First-principles data

r2SCAN+U run on double perovskite WCrCa₂O₆, (010)-oriented surface, on: cation finished: adsorption energy of OH on a metal or metalloid ion = -2.27 eV